DFT results

Crystal	System	Theory	Remark	Defect-induced shift of the same atom's O K-edge onset [eV]	O K-edge XAS spectral centroid relative to that of the same atom in the absence of the defect [eV]
InGaZnO4 quenched into the amorphous state at 3 K ps⁻¹	O atom (neighbours Ga at 1.85 Å (which has 5 O), Zn at 2.15 Å (4 O), In at 2.23 Å (6 O), In at 2.25 Å (5 O); 2.44 Å from the defect) at an O vacancy (charge +2; the missing O was bonded to 2 In and 1 Ga; nearest metals Ga at 2.3 Å, In at 2.5 Å, Zn at 2.6 Å, In at 2.9 Å and Zn at 3.2 Å)	LAK with a full core hole on r²SCAN geometries	such values missed their lab check; a learned potential made the glass; includes a lasting rearrangement of the glass	0.29	0.00
a-Ga-Zn-O (cation ratio Ga:Zn = 1:2)	O atom (neighbours Zn at 1.95 Å (which has 3 O), Zn at 1.96 Å (4 O), Zn at 1.98 Å (5 O), Zn at 1.99 Å (4 O); 2.65 Å from the defect) at an O vacancy (charge 0; the missing O was bonded to 1 Ga and 3 Zn; nearest metals Zn at 1.4 Å, Ga at 1.7 Å, Zn at 1.9 Å, Zn at 2.4 Å and Zn at 3.4 Å)	LAK with a full core hole on r²SCAN geometries	such values missed their lab check; a learned potential made the glass	-0.16	-0.01
amorphous phase of In-Ga-Zn-O with 1:3:2 cation stoichiometry	O atom (neighbours Ga at 1.85 Å (which has 4 O), Zn at 1.93 Å (4 O), In at 2.12 Å (4 O); 2.63 Å from the defect) at an O vacancy (charge +2; the missing O was bonded to 2 Ga; nearest metals Ga at 1.6 Å, Ga at 2.7 Å, Zn at 2.8 Å, Ga at 3.1 Å and In at 3.5 Å)	LAK with a full core hole on r²SCAN geometries	such values missed their lab check; a learned potential made the glass; includes a lasting rearrangement of the glass	-0.10	-0.16
amorphous phase of In-Ga-Zn-O with 2:1:1 cation stoichiometry	O atom (neighbours Ga at 1.84 Å (which has 4 O), Ga at 1.90 Å (4 O), In at 2.14 Å (5 O); 2.1 Å from the defect) at an O vacancy (charge +2; the missing O was bonded to 1 In, 2 Ga and 1 Zn; nearest metals In at 1.9 Å, Ga at 2.2 Å, Zn at 2.2 Å, Ga at 2.3 Å and Zn at 2.9 Å)	LAK with a full core hole on r²SCAN geometries	such values missed their lab check; a learned potential made the glass	-0.24	-0.12